Computed values

Si–H bond scission by HF(aq) in the Si(GeH$_3$)$_2$(OH)–H cluster model of SiGe, microsolvated by 3 extra waters, 1 mol/L etchant, associative route
functional: LC-ωPBE-D3(BJ)/SMD//B3LYP-D4
remark: this method missed its lab check
Gibbs energy barrier at 25 °C (largest rise from the reactants or any minimum reached first): 72.2 kJ/mol
log10 of the Eyring rate per bond in s⁻¹ (25 °C, 1 mol/L of etchant): 0.1

aqueous GeF$_3$-OGe(OH)$_3$ + HCl reaction (Ge–O cleavage, GeO$_2$ cluster model), explicit solvation by 3 extra waters, 1 molar etchant in preassociated form, associative channel
functional: ωB97M-V/C-PCM//B3LYP-D4
remark: this method missed its lab check
Gibbs energy barrier at 25 °C (largest rise from the reactants or any minimum reached first): 29.1 kJ/mol
log10 of the Eyring rate per bond in s⁻¹ (25 °C, 1 mol/L of preassociated etchant): 7.7

the aqueous cleavage of the Si-H bond of Si(OSiH3)(SiH3)2-H (a cluster model of silicon's native oxide) by OH⁻, 3 further explicit waters, etchant at 1 mol/L, associative path
functional: ωB97M-V/C-PCM//B3LYP-D4
remark: this method missed its lab check; rough, as its top isn't a saddle
Gibbs energy barrier at 25 °C (largest rise from the reactants or any minimum reached first): 43.1 kJ/mol
log10 of the Eyring rate per bond in s⁻¹ (25 °C, 1 mol/L of etchant): 5.2

Ge–H cleavage of GeH$_3$-H by F⁻ (in water), 3 extra explicit H2O, [etchant] = 1 M, direct route, no adduct
functional: ωB97M-V/C-PCM//B3LYP-D4
remark: this method missed its lab check; ωB97M-V's barriers for Ge and SiGe are far above those from measured etch rates
Gibbs energy barrier at 25 °C (largest rise from the reactants or any minimum reached first): 165.8 kJ/mol
log10 of the Eyring rate per bond in s⁻¹ (25 °C, 1 mol/L of etchant): -16.2

Zr–N bond cleavage in Zr(OH)$_3$-NH$_2$ (a cluster model of an oxidized zirconium nitride surface) by H$_3$PO$_4$ in aqueous solution, 3 further explicit waters, etchant at 1 mol/L, a second alternative to the lowest path found, a path on which the metal first binds the new group
functional: r2SCAN-D4/SMD//B3LYP-D4
remark: this method missed its lab check; rough, as a constrained structure stands in for a saddle; the metal has fewer neighbors than in many solids, so may react far more easily than its film; the metal may hold too few waters; ωB97M-V's barriers on metals are below measured ones
Gibbs energy barrier at 25 °C (largest rise from the reactants or any minimum reached first): 64.8 kJ/mol

the aqueous oxidation of the Si-Sb bond of SiH2(OH)-SbH2 (a cluster model of antimony-doped silicon) by peracetic acid, 3 further explicit waters, etchant at 1 mol/L, multistep oxidation
functional: r2SCAN-D4/SMD//B3LYP-D4
remark: this method missed its lab check; B3LYP-D4 and ωB97M-V disagree, so the saddle may be misplaced
Gibbs energy barrier at 25 °C (largest rise from the reactants or any minimum reached first): 83.5 kJ/mol
log10 of the Eyring rate per bond in s⁻¹ (25 °C, 1 mol/L of etchant): -1.8

the aqueous cleavage of the Si-O bond of Si(OH)3-OSiF3 (a cluster model of SiO2) by HF, 3 further explicit waters, etchant at 1 mol/L, an alternative to the lowest path found, associative path
functional: ωB97M-V/SMD//B3LYP-D4
remark: this method missed its lab check
Gibbs energy barrier at 25 °C (largest rise from the reactants or any minimum reached first): 46.1 kJ/mol

reaction of NH$_2$OH, via its O atom, with the SiO$_2$ cluster model Si(OH)$_2$F-OSi(OH)$_3$ that breaks the Si–O bond in aqueous solution, microsolvated by 3 extra waters, 1 mol/L etchant, associative route
functional: r2SCAN-D4/SMD//B3LYP-D4
remark: this method missed its lab check
Gibbs energy barrier at 25 °C (largest rise from the reactants or any minimum reached first): 74.5 kJ/mol
log10 of the Eyring rate per bond in s⁻¹ (25 °C, 1 mol/L of etchant): -0.3

the aqueous cleavage of the Si-O bond of Si(OSiH3)3-OH (a cluster model of SiO2) by HF with H3O⁺, 3 further explicit waters, etchant at 1 mol/L, its parts already together, an alternative to the lowest path found, associative path
functional: LC-ωPBE-D3(BJ)/SMD//B3LYP-D4
remark: this method missed its lab check
Gibbs energy barrier at 25 °C (largest rise from the reactants or any minimum reached first): 80.5 kJ/mol

aqueous cleavage of the Hf-O bond of Hf(OH)3-OAl(OH)2(H2O) (a cluster model of doped or mixed HfO2) by H3PO4, alternative path (not the lowest found) with the incoming ligand adding to the metal first, 3 extra explicit waters, 1 M etchant
functional: r2SCAN-D4/SMD//B3LYP-D4
remark: this method missed its lab check; the metal has fewer neighbors than in many solids, so may react far more easily than its film; the metal may hold too few waters; ωB97M-V's barriers on metals are below measured ones; forms with a further bridge, which can be much lower, were left out
Gibbs energy barrier at 25 °C (largest rise from the reactants or any minimum reached first): 53.3 kJ/mol

water attack on Si(GeH$_3$)(OH)$_2$–H (molecular model of SiGe) with Si–H bond scission in the aqueous phase, alternative associative route rather than the lowest found, in neat water with 3 additional explicit waters
functional: r2SCAN-D4/SMD//B3LYP-D4
remark: this method missed its lab check
Gibbs energy barrier at 25 °C (largest rise from the reactants or any minimum reached first): 79.5 kJ/mol

aqueous cleavage of the In-O bond of In(OH)2(H2O)-OZn(OH)(H2O)2 (a cluster model of an oxide of In, Ga, Zn or Sn, such as IGZO or ITO) by H3PO4, extra explicit waters: 3, etchant: 1 M, path: new group binds to the metal first
functional: LC-ωPBE-D3(BJ)/SMD//B3LYP-D4
remark: this method missed its lab check; the metal has fewer neighbors than in many solids, so may react far more easily than its film; the metal may hold too few waters; ωB97M-V's barriers on metals are below measured ones; forms with a further bridge, which can be much lower, were left out
Gibbs energy barrier at 25 °C (largest rise from the reactants or any minimum reached first): 26.7 kJ/mol
log10 of the Eyring rate per bond in s⁻¹ (25 °C, 1 mol/L of etchant): 8.1

aqueous etch step in which H2O, aided by the F⁻ ion, breaks the Si-O bond of the SiO$_2$ model cluster Si(OSiH$_3$)$_2$F-OSiH$_3$, microsolvated by 3 extra waters, 1 mol/L etchant, associative route
functional: ωB97M-V/SMD//B3LYP-D4
remark: this method missed its lab check
Gibbs energy barrier at 25 °C (largest rise from the reactants or any minimum reached first): 48.0 kJ/mol
log10 of the Eyring rate per bond in s⁻¹ (25 °C, 1 mol/L of etchant): 4.4
log10 of the second-order Eyring rate constant per bond in L mol⁻¹ s⁻¹ (25 °C, dilute limit): 4.4

the aqueous cleavage of the Si-N bond of SiF3-NHSiH3 (a cluster model of silicon nitride) by HF2⁻, no further explicit waters, etchant at 1 mol/L, associative path
functional: PBE0-D3(BJ)/SMD//B3LYP-D4
remark: this method missed its lab check; with so few waters the separated reactants lie too high, so the etchant seems too reactive; ωB97M-V's Si-N barriers are far below those from measured etch rates
Gibbs energy barrier at 25 °C (largest rise from the reactants or any minimum reached first): 38.4 kJ/mol
log10 of the Eyring rate per bond in s⁻¹ (25 °C, 1 mol/L of etchant): 6.1

aqueous In(OH)$_2$(H$_2$O)-NHIn(OH)$_2$(H$_2$O) + H$_3$PO$_4$ reaction (In–N cleavage, InN cluster model), extra explicit waters: 3, etchant: 1 M, path: new group binds to the metal first
functional: PBE0-D3(BJ)/SMD//B3LYP-D4
remark: this method missed its lab check; the metal has fewer neighbors than in many solids, so may react far more easily than its film; the metal may hold too few waters; ωB97M-V's barriers on metals are below measured ones; forms with a further bridge, which can be much lower, were left out
Gibbs energy barrier at 25 °C (largest rise from the reactants or any minimum reached first): 72.7 kJ/mol
log10 of the Eyring rate per bond in s⁻¹ (25 °C, 1 mol/L of etchant): 0.1

aqueous cleavage of the Si-O bond of SiF2-O in the ring SiF2O(SiH2O)4 (a cluster model of SiO2) by HF, microsolvated by 3 extra waters, 1 mol/L etchant, associative route
functional: LC-ωPBE-D3(BJ)/SMD//B3LYP-D4
remark: this method missed its lab check
Gibbs energy barrier at 25 °C (largest rise from the reactants or any minimum reached first): 48.8 kJ/mol
log10 of the Eyring rate per bond in s⁻¹ (25 °C, 1 mol/L of etchant): 4.2

aqueous cleavage of the Si-O bond of Si(CH3)3-OSi(OH)3 (a cluster model of a silylated oxide or low-k film) by acid hydrolysis with H3O⁺, 3 extra explicit H2O, [etchant] = 1 M, direct route, no adduct
functional: r2SCAN-D4/SMD//B3LYP-D4
remark: this method missed its lab check; probably too high, as the hydronium must stay beside the bond
Gibbs energy barrier at 25 °C (largest rise from the reactants or any minimum reached first): 97.8 kJ/mol
log10 of the Eyring rate per bond in s⁻¹ (25 °C, 1 mol/L of etchant): -4.3

cleavage of the Si–Si bond in the Si cluster model Si(SiH$_3$)(OH)F-SiH$_3$ by aqueous HF$_2$⁻, associative alternative to the lowest reaction path identified, at 1 M etchant with 3 more explicit waters
functional: PBE0-D3(BJ)/SMD//B3LYP-D4
remark: this method missed its lab check
Gibbs energy barrier at 25 °C (largest rise from the reactants or any minimum reached first): 61.5 kJ/mol

aqueous YCl$_2$(H$_2$O)-OY(OH)$_2$(H$_2$O) + HF reaction (Y–O cleavage, Y$_2$O$_3$ cluster model), extra explicit waters: 3, etchant: 1 M, path: new group binds to the metal first
functional: PBE0-D3(BJ)/SMD//B3LYP-D4
remark: this method missed its lab check; the metal has fewer neighbors than in many solids, so may react far more easily than its film; the metal may hold too few waters; ωB97M-V's barriers on metals are below measured ones; forms with a further bridge, which can be much lower, were left out
Gibbs energy barrier at 25 °C (largest rise from the reactants or any minimum reached first): 36.4 kJ/mol
log10 of the Eyring rate per bond in s⁻¹ (25 °C, 1 mol/L of etchant): 6.4

the aqueous cleavage of the Si-Ge bond of Si(GeH3)(OH)2-GeH3 (a cluster model of SiGe) by H3PO4, 3 further explicit waters, etchant at 1 mol/L, associative path
functional: ωB97M-V/C-PCM//B3LYP-D4
remark: this method missed its lab check; ωB97M-V's barriers for Ge and SiGe are far above those from measured etch rates
Gibbs energy barrier at 25 °C (largest rise from the reactants or any minimum reached first): 76.4 kJ/mol
log10 of the Eyring rate per bond in s⁻¹ (25 °C, 1 mol/L of etchant): -0.6

Si–H cleavage reaction of Si(OH)F$_2$-H with OH⁻ in water, associative alternative to the lowest reaction path identified, at 1 M etchant with 3 more explicit waters
functional: DLPNO-CCSD(T)/CBS//B3LYP-D4 plus ωB97M-V/SMD solvation
remark: this method missed its lab check
Gibbs energy barrier at 25 °C (largest rise from the reactants or any minimum reached first): 98.0 kJ/mol

the aqueous cleavage of the Nb-O bond of NbO(OH)2-ONbO(OH)2 (a cluster model of Nb2O5) by F⁻, 3 further explicit waters, etchant at 1 mol/L, an alternative to the lowest path found, a path on which the metal first binds the new group
functional: LC-ωPBE-D3(BJ)/SMD//B3LYP-D4
remark: this method missed its lab check; the metal has fewer neighbors than in many solids, so may react far more easily than its film; the metal may hold too few waters; ωB97M-V's barriers on metals are below measured ones; forms with a further bridge, which can be much lower, were left out
Gibbs energy barrier at 25 °C (largest rise from the reactants or any minimum reached first): 55.4 kJ/mol

H$_3$O⁺-mediated hydrolysis of the Si–C bond of the SiC or SiCO model cluster Si(OH)$_3$-CH$_2$SiH$_3$ in water, 2 extra explicit H2O, [etchant] = 1 M, dissociative mechanism
functional: DLPNO-CCSD(T)/CBS//B3LYP-D4 plus ωB97M-V/SMD solvation
remark: this method missed its lab check; probably too high, as the hydronium must stay beside the bond
Gibbs energy barrier at 25 °C (largest rise from the reactants or any minimum reached first): 155.7 kJ/mol
log10 of the Eyring rate per bond in s⁻¹ (25 °C, 1 mol/L of etchant): -14.5

the aqueous cleavage of the Si-Br bond of SiH2(SiH3)-Br (a cluster model of silicon after a halogen's etch) by HF, 3 further explicit waters, etchant at 1 mol/L, associative path
functional: ωB97M-V/SMD//B3LYP-D4
remark: this method missed its lab check; rough, as its top isn't a saddle
Gibbs energy barrier at 25 °C (largest rise from the reactants or any minimum reached first): 30.4 kJ/mol
log10 of the Eyring rate per bond in s⁻¹ (25 °C, 1 mol/L of etchant): 7.5

the aqueous cleavage of the Si-O bond of Si(CH3)2-O in the ring Si(CH3)2O(SiH2O)2 (a cluster model of a low-k organosilicate) by water, 3 further explicit waters, in pure water, an alternative to the lowest path found, associative path
functional: LC-ωPBE-D3(BJ)/SMD//B3LYP-D4
remark: this method missed its lab check
Gibbs energy barrier at 25 °C (largest rise from the reactants or any minimum reached first): 132.2 kJ/mol

H$_3$O⁺-mediated hydrolysis of the Si–O bond of the SiO_xN_y model cluster Si(NH$_2$)(OH)$_2$-OSiH$_3$ in water, microsolvated by 3 extra waters, 1 mol/L etchant, associative route
functional: PBE0-D3(BJ)/SMD//B3LYP-D4
remark: this method missed its lab check; probably overstates the barrier, as another protonated group would leave first
Gibbs energy barrier at 25 °C (largest rise from the reactants or any minimum reached first): 36.8 kJ/mol
log10 of the Eyring rate per bond in s⁻¹ (25 °C, 1 mol/L of etchant): 6.3

reaction of HF$_2$⁻(aq) with the low-k SiOCH model cluster Si(CH$_3$)(OH)$_2$-OSiH$_3$ that cleaves the Si–O bond, microsolvated by 3 extra waters, 1 mol/L etchant, associative route
functional: PBE0-D3(BJ)/SMD//B3LYP-D4
remark: this method missed its lab check
Gibbs energy barrier at 25 °C (largest rise from the reactants or any minimum reached first): 62.1 kJ/mol
log10 of the Eyring rate per bond in s⁻¹ (25 °C, 1 mol/L of etchant): 1.9

the aqueous cleavage of the Si-O bond of Si(OH)F2-OSiH3 (a cluster model of SiO2) by NH2OH (by its O), 3 further explicit waters, etchant at 1 mol/L, an alternative to the lowest path found, associative path
functional: ωB97M-V/C-PCM//B3LYP-D4
remark: this method missed its lab check
Gibbs energy barrier at 25 °C (largest rise from the reactants or any minimum reached first): 73.4 kJ/mol

aqueous reaction Si(NH$_2$)$_3$-NHSi(NH$_2$)$_3$ + HF + H$_3$O⁺ (Si–N cleavage, silicon nitride cluster model), explicit solvation by 3 extra waters, 1 molar etchant in preassociated form, associative channel
functional: ωB97M-V/SMD//B3LYP-D4
remark: this method missed its lab check; probably overstates the barrier, as another protonated group would leave first; ωB97M-V's Si-N barriers are far below those from measured etch rates
Gibbs energy barrier at 25 °C (largest rise from the reactants or any minimum reached first): 51.2 kJ/mol
log10 of the Eyring rate per bond in s⁻¹ (25 °C, 1 mol/L of preassociated etchant): 3.8

wet-chemical oxidation of the Ge-H bond in a Ge(GeH$_3$)$_2$(SiH$_3$)-H cluster representing SiGe by aqueous HO$_2$⁻, microsolvated by 3 additional waters, 1 mol/L etchant, concerted oxidation
functional: ωB97M-V/SMD//B3LYP-D4
remark: this method missed its lab check; B3LYP-D4 and ωB97M-V disagree, so the saddle may be misplaced; probably too high, as this functional overestimates saddles with a long O-O bond; ωB97M-V's barriers for Ge and SiGe are far above those from measured etch rates
Gibbs energy barrier at 25 °C (largest rise from the reactants or any minimum reached first): 126.3 kJ/mol
log10 of the Eyring rate per bond in s⁻¹ (25 °C, 1 mol/L of etchant): -9.3
log10 of the second-order Eyring rate constant per bond in L mol⁻¹ s⁻¹ (25 °C, dilute limit): -9.3

Ga-O bond breaking by F⁻(aq) in Ga$_2$O$_3$ modeled as a Ga(OH)$_2$(H$_2$O)-OGa(OH)$_2$(H$_2$O) cluster, extra explicit waters: 3, etchant: 1 M, path: new group binds to the metal first
functional: r2SCAN-D4/SMD//B3LYP-D4
remark: this method missed its lab check; the metal has fewer neighbors than in many solids, so may react far more easily than its film; the metal may hold too few waters; ωB97M-V's barriers on metals are below measured ones; forms with a further bridge, which can be much lower, were left out
Gibbs energy barrier at 25 °C (largest rise from the reactants or any minimum reached first): 28.1 kJ/mol
log10 of the Eyring rate per bond in s⁻¹ (25 °C, 1 mol/L of etchant): 7.9

Ge–H cleavage reaction of Ge(OH)$_3$-H with HF$_2$⁻ in water, microsolvated by 3 extra waters, 1 mol/L etchant, associative route
functional: DLPNO-CCSD(T)/CBS//B3LYP-D4 plus ωB97M-V/SMD solvation
remark: this method missed its lab check; ωB97M-V's barriers for Ge and SiGe are far above those from measured etch rates
Gibbs energy barrier at 25 °C (largest rise from the reactants or any minimum reached first): 128.3 kJ/mol
log10 of the Eyring rate per bond in s⁻¹ (25 °C, 1 mol/L of etchant): -9.7